[HSE06 + SOC] Si₁₋ₓGeₓ (x = 0.75)/Ge₁₋ₓSnₓ (x = 0.03125) heterojunction on Ge(001): CBM of Ge₀.₉₆₈₇₅Sn₀.₀₃₁₂₅ relative to Si₀.₂₅Ge₀.₇₅ = 0.044 eV, VBM of Si₀.₂₅Ge₀.₇₅ relative to Ge₀.₉₆₈₇₅Sn₀.₀₃₁₂₅ = -0.218 eV, calculated band gap of Si₀.₂₅Ge₀.₇₅ = 0.788 eV, calculated band gap of Ge₀.₉₆₈₇₅Sn₀.₀₃₁₂₅ = 0.614 eV
[HSE06 + SOC] AlₓGa₁₋ₓSb (x = 0.4375)/AlₓGa₁₋ₓSb (x = 0.3125) heterojunction on GaSb(110): CBM of Al₀.₃₁₂₅Ga₀.₆₈₇₅Sb relative to Al₀.₄₃₇₅Ga₀.₅₆₂₅Sb = -0.074 eV, VBM of Al₀.₄₃₇₅Ga₀.₅₆₂₅Sb relative to Al₀.₃₁₂₅Ga₀.₆₈₇₅Sb = -0.051 eV, calculated band gap of Al₀.₄₃₇₅Ga₀.₅₆₂₅Sb = 1.107 eV, calculated band gap of Al₀.₃₁₂₅Ga₀.₆₈₇₅Sb = 0.983 eV
[HSE06 + SOC] AlAs/AlₓGa₁₋ₓAs (x = 0.0625) heterojunction on GaAs(001): CBM of Al₀.₀₆₂₅Ga₀.₉₃₇₅As relative to AlAs = -0.048 eV, VBM of AlAs relative to Al₀.₀₆₂₅Ga₀.₉₃₇₅As = -0.550 eV, calculated band gap of AlAs = 1.971 eV, calculated band gap of Al₀.₀₆₂₅Ga₀.₉₃₇₅As = 1.373 eV
[a dielectric-dependent hybrid + SOC] KTaₓSb₁₋ₓO₃ (x = 0.5)/KNbO₃ heterojunction on SrTiO₃(001) (remark: this method failed a lab check: barrier for electrons): CBM of KNbO₃ relative to KTa₀.₅Sb₀.₅O₃ = -1.940 eV
[HSE06 + SOC] AlP/In₀.₀₆₂₅Al₀.₉₃₇₅As₀.₃₁₂₅P₀.₆₈₇₅ heterojunction on GaP(001): CBM of In₀.₀₆₂₅Al₀.₉₃₇₅As₀.₃₁₂₅P₀.₆₈₇₅ relative to AlP = 0.056 eV, VBM of AlP relative to In₀.₀₆₂₅Al₀.₉₃₇₅As₀.₃₁₂₅P₀.₆₈₇₅ = -0.358 eV, calculated band gap of AlP = 2.204 eV, calculated band gap of In₀.₀₆₂₅Al₀.₉₃₇₅As₀.₃₁₂₅P₀.₆₈₇₅ = 1.902 eV
[a dielectric-dependent hybrid + SOC] YScO₃/BiGaₓY₁₋ₓO₃ (x = 0.5) heterojunction on YScO₃(001) (remark: this method failed a lab check: barrier for electrons): CBM of BiGa₀.₅Y₀.₅O₃ relative to YScO₃ = -2.197 eV
[HSE06 + SOC] AlAs₁₋ₓSbₓ (x = 0.75)/AlₓGa₁₋ₓSb (x = 0.1875) heterojunction on GaSb(001): CBM of Al₀.₁₈₇₅Ga₀.₈₁₂₅Sb relative to AlAs₀.₂₅Sb₀.₇₅ = -0.117 eV, VBM of AlAs₀.₂₅Sb₀.₇₅ relative to Al₀.₁₈₇₅Ga₀.₈₁₂₅Sb = -0.464 eV, calculated band gap of AlAs₀.₂₅Sb₀.₇₅ = 1.380 eV, calculated band gap of Al₀.₁₈₇₅Ga₀.₈₁₂₅Sb = 0.800 eV
[HSE06 + SOC] GaAs/Al0.0625Ga0.9375As0.75P0.25 on GaAs(110): CBM of Al₀.₀₆₂₅Ga₀.₉₃₇₅As₀.₇₅P₀.₂₅ relative to GaAs = 0.110 eV, VBM of GaAs relative to Al₀.₀₆₂₅Ga₀.₉₃₇₅As₀.₇₅P₀.₂₅ = 0.118 eV, calculated band gap of GaAs = 1.304 eV, calculated band gap of Al₀.₀₆₂₅Ga₀.₉₃₇₅As₀.₇₅P₀.₂₅ = 1.532 eV
[HSE06 + SOC] Si0.46875Ge0.53125/Si0.96875Ge0.03125 on Si(001): CBM of Si₀.₉₆₈₇₅Ge₀.₀₃₁₂₅ relative to Si₀.₄₆₈₇₅Ge₀.₅₃₁₂₅ = -0.179 eV, VBM of Si₀.₄₆₈₇₅Ge₀.₅₃₁₂₅ relative to Si₀.₉₆₈₇₅Ge₀.₀₃₁₂₅ = 0.518 eV, calculated band gap of Si₀.₄₆₈₇₅Ge₀.₅₃₁₂₅ = 0.758 eV, calculated band gap of Si₀.₉₆₈₇₅Ge₀.₀₃₁₂₅ = 1.097 eV
[HSE06 + SOC] Si₁₋ₓGeₓ (x = 0.28125)/Si₁₋ₓGeₓ (x = 0.125) heterojunction on Si(001): CBM of Si₀.₈₇₅Ge₀.₁₂₅ relative to Si₀.₇₁₈₇₅Ge₀.₂₈₁₂₅ = -0.056 eV, VBM of Si₀.₇₁₈₇₅Ge₀.₂₈₁₂₅ relative to Si₀.₈₇₅Ge₀.₁₂₅ = 0.163 eV, calculated band gap of Si₀.₇₁₈₇₅Ge₀.₂₈₁₂₅ = 0.915 eV, calculated band gap of Si₀.₈₇₅Ge₀.₁₂₅ = 1.022 eV
[HSE06 + SOC] Cd₀.₃₇₅Mg₀.₆₂₅Se₀.₈₁₂₅Te₀.₁₈₇₅/ZnTe heterojunction on ZnTe(001): CBM of ZnTe relative to Cd₀.₃₇₅Mg₀.₆₂₅Se₀.₈₁₂₅Te₀.₁₈₇₅ = 0.736 eV, VBM of Cd₀.₃₇₅Mg₀.₆₂₅Se₀.₈₁₂₅Te₀.₁₈₇₅ relative to ZnTe = -1.030 eV, calculated band gap of Cd₀.₃₇₅Mg₀.₆₂₅Se₀.₈₁₂₅Te₀.₁₈₇₅ = 2.283 eV, calculated band gap of ZnTe = 1.989 eV
[HSE06 + SOC] GaAs/Al₀.₂₅Ga₀.₇₅As₀.₈₇₅P₀.₁₂₅ heterojunction on GaAs₀.₀₆₂₅P₀.₉₃₇₅(001): CBM of Al₀.₂₅Ga₀.₇₅As₀.₈₇₅P₀.₁₂₅ relative to GaAs = -0.069 eV, VBM of GaAs relative to Al₀.₂₅Ga₀.₇₅As₀.₈₇₅P₀.₁₂₅ = 0.236 eV, calculated band gap of GaAs = 1.478 eV, calculated band gap of Al₀.₂₅Ga₀.₇₅As₀.₈₇₅P₀.₁₂₅ = 1.645 eV
[a dielectric-dependent hybrid + SOC] β-Al₁.₂₅In₀.₅Ga₀.₂₅O₃/β-Al₀.₇₅In₀.₅Ga₀.₇₅O₃ heterojunction on β-Al₁.₂₅In₀.₅Ga₀.₂₅O₃(2̄01): CBM of β-Al₀.₇₅In₀.₅Ga₀.₇₅O₃ relative to β-Al₁.₂₅In₀.₅Ga₀.₂₅O₃ = -0.405 eV, calculated band gap of β-Al₁.₂₅In₀.₅Ga₀.₂₅O₃ = 5.589 eV, calculated band gap of β-Al₀.₇₅In₀.₅Ga₀.₇₅O₃ = 4.985 eV
[HSE06 + SOC] Mg0.0625Cd0.125Zn0.8125O/ZnO on ZnO(10−10): CBM of ZnO relative to Mg₀.₀₆₂₅Cd₀.₁₂₅Zn₀.₈₁₂₅O = 0.192 eV, calculated band gap of Mg₀.₀₆₂₅Cd₀.₁₂₅Zn₀.₈₁₂₅O = 2.249 eV, calculated band gap of ZnO = 2.471 eV
[HSE06 + SOC] In₀.₂₅Al₀.₇₅As₀.₄₃₇₅Sb₀.₅₆₂₅/AlSb heterojunction on Al₀.₄₃₇₅Ga₀.₅₆₂₅Sb(001): CBM of AlSb relative to In₀.₂₅Al₀.₇₅As₀.₄₃₇₅Sb₀.₅₆₂₅ = 0.240 eV, VBM of In₀.₂₅Al₀.₇₅As₀.₄₃₇₅Sb₀.₅₆₂₅ relative to AlSb = -0.075 eV, calculated band gap of In₀.₂₅Al₀.₇₅As₀.₄₃₇₅Sb₀.₅₆₂₅ = 1.329 eV, calculated band gap of AlSb = 1.494 eV
[HSE06 + SOC] MgSe/Zn₀.₉₃₇₅Mg₀.₀₆₂₅Se₀.₂₅Te₀.₇₅ heterojunction on InP(001): CBM of Zn₀.₉₃₇₅Mg₀.₀₆₂₅Se₀.₂₅Te₀.₇₅ relative to MgSe = 0.067 eV, VBM of MgSe relative to Zn₀.₉₃₇₅Mg₀.₀₆₂₅Se₀.₂₅Te₀.₇₅ = -1.713 eV, calculated band gap of MgSe = 3.524 eV, calculated band gap of Zn₀.₉₃₇₅Mg₀.₀₆₂₅Se₀.₂₅Te₀.₇₅ = 1.877 eV